First-principles data

Q: What does PBE0-D3(BJ)//ωB97X-D3(BJ) give for the gas-phase protolysis Cu(hfac)(vtms) + N2H4 → Cu(NH2NH)(vtms) + Hhfac (Hhfac: hexafluoroacetylacetone (enol), hfac: hexafluoroacetylacetonate, vtms: vinyltrimethylsilane, SiC5H12) (remark: the same calculation in ωB97M-V missed its lab check on transition metals' reaction enthalpies)?
A: The reaction enthalpy at 298 K is 154.3 kJ/mol.